Simulation summary

Calculations on a full inhibitor layer of 1-hexyne (bound by BuCCH + OH* → C6H9* + H2O) on amorphous HfO2 with 6.7 OH/nm² (1.19 nm² surface unit cell, packing density 5.0 molecules/nm²) with HSE06-D3(BJ)//r2SCAN+rVV10 (remark: r2SCAN+rVV10 missed its lab check on layers' densities and losses; one patch of a glass that a learned potential made; the full layer is unfavourable at 200 °C and 100 Pa) yield an average energy change of the reaction per molecule of 0.55 eV and a ΔEr of re-attaching the weakest-held molecule of 0.71 eV.

Calculations on a full inhibitor layer of tris(dimethylamino)(methyl)silane (bound by SiMe(NMe2)3 + H* → SiC5H15N2* + C2H7N) on amorphous SiO2 with 4.1 OH/nm² (1.45 nm² surface unit cell, packing density 1.4 molecules/nm²) with r2SCAN+rVV10 (remark: this method missed its lab check on layers' densities and losses; one patch of a glass that a learned potential made; the slab has a lower form) yield an average energy change of the reaction per molecule of -1.34 eV and a ΔEr of re-attaching the weakest-held molecule of -1.28 eV.

With rev-vdW-DF2//r2SCAN+rVV10, we obtain for a full inhibitor layer of hexamethyldisilazane (bound by SiMe3(NHSiMe3) → Si2C6H18N* + ½ H2) on bare ruthenium(0001) (1.57 nm² surface unit cell, packing density 1.9 molecules/nm²) (remark: r2SCAN+rVV10 missed its lab check on layers' densities and losses) an average energy change of the reaction per molecule of -1.02 eV and a ΔEr of re-attaching the weakest-held molecule of -1.00 eV.

Calculations on a full inhibitor layer of butylsilane (bound by SiH3(nBu) → SiC4H11* + ½ H2) on bare copper(111) (1.48 nm² surface unit cell, packing density 6.1 molecules/nm²) with rev-vdW-DF2//r2SCAN+rVV10 (remark: r2SCAN+rVV10 missed its lab check on layers' densities and losses; a denser layer of further products may form) yield an average energy change of the reaction per molecule of -0.80 eV and a ΔEr of re-attaching the weakest-held molecule of -0.94 eV.